First-principles data

When K2AlH5 [P4/mmm] is calculated with PET-MAD-S 1.6+D3(BJ) (machine-learned potential), the lowest zone-center optical phonon frequency (negative if imaginary) is 110.0 1/cm.

When Ta2W4Nb [R-3m] is calculated with PET-OMat-S (machine-learned potential), the lowest zone-center optical phonon frequency (negative if imaginary) is 121.7 1/cm.